{"formula": "α-cristobalite SiO2(101) with 4.9 single silanols per nm²", "case": "band of the Si-O stretch of OH bonded to Si (mixed with the bend of OH bonded to Si; motion of the slab's own bonds; 5 modes per cell) at the reacting site before the step O-H* + Hf(MeCp)2Me(OMe) → O-Hf(MeCp)2(OMe)* + CH4, 1.6 nm² cell", "xc": "r²SCAN+rVV10", "remark": "such values missed their lab check in r2SCAN+rVV10", "harmonic wavenumber of the band's lowest mode [cm-1]": 891, "harmonic wavenumber of the band's highest mode [cm-1]": 957}